Simulation summary

Mg$_4$PdGa$_3$ (No. 25) / r2SCAN / volume per atom: 18.2 Å^3/atom